crystal  space group  case  functional  remark  result
monoclinic gallium oxide  -  vanadium substitutional on Ga, q = +2 defects on Ga(oct) sites at 1E20/cm³, excl. free-carrier scattering  PBEsol (partly with r2SCAN force constants) + T-matrix and Boltzmann transport  the same calculation in r2SCAN missed its lab check on dopants that give free carriers; the change in the bonds probably reaches beyond the atoms calculated; the longest shear waves are probably too slow  mean rate of pure mass-difference scattering of phonons by defects at 1 THz 0.0066 ns⁻¹
indium arsenide (InAs)  -  Gd_In, charge q = 0, n_def = 1×10²⁰ cm⁻³  PBEsol (partly with r2SCAN force constants) + T-matrix and Boltzmann transport  the same calculation in r2SCAN missed its lab check; the host's gap nearly or wholly closes in this functional  mean rate of pure mass-difference scattering of phonons by defects at 0.5 THz 0.012 ns⁻¹; mean rate of pure mass-difference scattering of phonons by defects at 1 THz 0.56 ns⁻¹; mean rate of pure mass-difference scattering of phonons by defects at 1.5 THz 7.0 ns⁻¹; mean rate of pure mass-difference scattering of phonons by defects at 2 THz 4.2 ns⁻¹
wurtzite ZnO  P63mc  Ba on Zn's site, neutral, 1e20 defects/cm³  r2SCAN + T-matrix and Boltzmann transport  this method missed its lab check; the longest shear waves are probably too slow  mean rate of pure mass-difference scattering of phonons by defects at 0.5 THz 0.016 ns⁻¹; mean rate of pure mass-difference scattering of phonons by defects at 1 THz 0.28 ns⁻¹
indium gallium zinc oxide (ZnInGaO4)  R3m, no. 160  As_Ga, ordered model, charge q = 0, n_def = 1×10²⁰ cm⁻³  HSE06 (partly with r2SCAN force constants) + T-matrix and Boltzmann transport  the same calculation in r2SCAN missed its lab check; the real, disordered material conducts heat much less well  mean rate of pure mass-difference scattering of phonons by defects at 1.5 THz 0.0029 ns⁻¹
aluminum antimonide (AlSb)  -  P_Al, 1 × 10²⁰ cm⁻³ defects in the +1 charge state, 1 unpaired electron each, excluding scattering by free carriers  PBEsol (partly with r2SCAN force constants) + T-matrix and Boltzmann transport  the same calculation in r2SCAN missed its lab check on dopants that give free carriers; leaves out scattering by the defect's spin or reorientation; from a small supercell, whose images affect the defect strongly  mean rate of pure mass-difference scattering of phonons by defects at 0.5 THz 9.1e-05 ns⁻¹; mean rate of pure mass-difference scattering of phonons by defects at 1 THz 0.0021 ns⁻¹; mean rate of pure mass-difference scattering of phonons by defects at 1.5 THz 0.032 ns⁻¹; mean rate of pure mass-difference scattering of phonons by defects at 2 THz 0.11 ns⁻¹; mean rate of pure mass-difference scattering of phonons by defects at 3 THz 0.038 ns⁻¹
rutile tin dioxide  P4_2/mnm, no. 136  Cu_Sn, defect charge -1, spin moment 2 μB, concentration 1·10²⁰ cm⁻³, neglecting scattering by free electrons and holes  HSE06 (partly with r2SCAN force constants) + T-matrix and Boltzmann transport  the same calculation in r2SCAN missed its lab check on dopants that give free carriers; leaves out scattering by the defect's spin or reorientation  mean rate of pure mass-difference scattering of phonons by defects at 1.5 THz 0.16 ns⁻¹; mean rate of pure mass-difference scattering of phonons by defects at 2 THz 0.56 ns⁻¹; mean rate of pure mass-difference scattering of phonons by defects at 3 THz 3.6 ns⁻¹; mean rate of pure mass-difference scattering of phonons by defects at 4 THz 19 ns⁻¹; mean rate of pure mass-difference scattering of phonons by defects at 6 THz 36 ns⁻¹; mean rate of pure mass-difference scattering of phonons by defects at 8 THz 26 ns⁻¹
baddeleyite-type hafnium oxide  -  P_O, O site with CN = 3, charge q = -1, P off-site in the optimized geometry, carrier scattering excluded, defect conc. 1E20/cm³  r2SCAN + T-matrix and Boltzmann transport  this method missed its lab check on dopants that give free carriers; the host's anharmonic force constants fit less well than usual  mean rate of pure mass-difference scattering of phonons by defects at 1.5 THz 0.0093 ns⁻¹; mean rate of pure mass-difference scattering of phonons by defects at 2 THz 0.029 ns⁻¹; mean rate of pure mass-difference scattering of phonons by defects at 3 THz 0.22 ns⁻¹; mean rate of pure mass-difference scattering of phonons by defects at 4 THz 2.1 ns⁻¹; mean rate of pure mass-difference scattering of phonons by defects at 6 THz 14 ns⁻¹; mean rate of pure mass-difference scattering of phonons by defects at 8 THz 27 ns⁻¹
beta-Si3N4  P63/m  Hf on Si's site, charge -2, no free-carrier scattering, 1e20 defects/cm³  PBEsol (partly with r2SCAN force constants) + T-matrix and Boltzmann transport  the same calculation in r2SCAN missed its lab check on dopants that give free carriers; this method makes the pure crystal's conductivity far too high  mean rate of pure mass-difference scattering of phonons by defects at 2 THz 7.8 ns⁻¹; mean rate of pure mass-difference scattering of phonons by defects at 3 THz 94 ns⁻¹; mean rate of pure mass-difference scattering of phonons by defects at 4 THz 390 ns⁻¹; mean rate of pure mass-difference scattering of phonons by defects at 6 THz 130 ns⁻¹; mean rate of pure mass-difference scattering of phonons by defects at 8 THz 79 ns⁻¹; mean rate of pure mass-difference scattering of phonons by defects at 12 THz 66 ns⁻¹
germanium (Ge)  -  I_Ge, net charge +1 per defect, number density 1 x 10^20/cm^3, scattering by free charge carriers excluded  PBEsol (partly with r2SCAN force constants) + T-matrix and Boltzmann transport  the same calculation in r2SCAN missed its lab check on dopants that give free carriers; rough, as its electronic state depends on the k-points; the host's gap nearly or wholly closes in this functional; the force constants are rough  mean rate of pure mass-difference scattering of phonons by defects at 0.5 THz 0.0082 ns⁻¹; mean rate of pure mass-difference scattering of phonons by defects at 1 THz 0.18 ns⁻¹; mean rate of pure mass-difference scattering of phonons by defects at 1.5 THz 2.5 ns⁻¹; mean rate of pure mass-difference scattering of phonons by defects at 2 THz 16 ns⁻¹; mean rate of pure mass-difference scattering of phonons by defects at 3 THz 9.2 ns⁻¹; mean rate of pure mass-difference scattering of phonons by defects at 4 THz 3.9 ns⁻¹
zinc telluride (ZnTe)  -  Sb_Te, net charge -1 per defect, number density 1 x 10^20/cm^3, scattering by free charge carriers excluded  r2SCAN + T-matrix and Boltzmann transport  this method missed its lab check on dopants that give free carriers; the change in the bonds probably reaches beyond the atoms calculated  mean rate of pure mass-difference scattering of phonons by defects at 0.5 THz 0.00019 ns⁻¹; mean rate of pure mass-difference scattering of phonons by defects at 1 THz 0.0046 ns⁻¹; mean rate of pure mass-difference scattering of phonons by defects at 1.5 THz 0.053 ns⁻¹; mean rate of pure mass-difference scattering of phonons by defects at 2 THz 0.074 ns⁻¹